Calculated properties

When MnSn (space group P213) is calculated with PBEsol+DMFT, the long-time d-shell moment in the paramagnet (maximum over sites) is 3.323 Bohr magnetons and the maximum equal-time d-shell moment is 3.508 Bohr magnetons. When Mg3VO4 (space group P2/c) (-2.4% biaxial strain parallel to (100)) is calculated with PBEsol+DMFT, the long-time d-shell moment in the paramagnet (maximum over sites) is 2.894 Bohr magnetons and the maximum equal-time d-shell moment is 2.974 Bohr magnetons. When MgVCl6 (space group R-3) is calculated with PBEsol+DMFT, the long-time d-shell moment in the paramagnet (maximum over sites) is 1.063 Bohr magnetons and the maximum equal-time d-shell moment is 1.690 Bohr magnetons. We ran PBEsol+DMFT on VN2S6 (space group R3) and found that its long-time d-shell moment in the paramagnet (maximum over sites) is 0.157 Bohr magnetons, its maximum equal-time d-shell moment is 1.783 Bohr magnetons and its quasi-particle mass in units of the bare band mass is 1.065.